We ran DFT-r2SCAN on monoclinic TiSrF5 [No. 15] and found that its magnetic moment is 0.14 μB per atom.
When CrCo5 [P-62m] is calculated with PBEsol+SOC (remark: doubtful), the magnetic moment is 0.59 μB per atom.
When monoclinic VMnSe4 [No. 10] is calculated with DFT-HSE06, the magnetic moment is 0.69 μB per atom.
We ran HSEsol on PtMn [P4/mmm] (+2.25% biaxial strain in the (110) plane) and found that its magnetic moment is 0.00 μB per atom.
We ran MS-B86bl on hexagonal NiPtCo4 [No. 191] (at 6 GPa) and found that its magnetic moment is 1.46 μB per atom.
When rhombohedral RuLaBa2O6 [No. 148] (-0.75% biaxial strain in the (0001) plane) is calculated with DFT-PBEsol (remark: not the ground state), the magnetic moment is 0.30 μB per atom.
When Mg3VO4 [P2/c] is calculated with DFT-HSE06, the magnetic moment is 0.00 μB per atom.
We ran DFT (LDA) on orthorhombic GaIn2Ni3Fe3Nb3 [No. 44] and found that its magnetic moment is 0.34 μB per atom.